Calculated properties

FeIn5 (I4/mcm) by DFT (PBEsol) -> calculated bandgap 0.00 eV
Ag₃Ga₂InSeS₅ (No. 1) by hybrid DFT (HSE06) -> E_f -0.60 eV atom⁻¹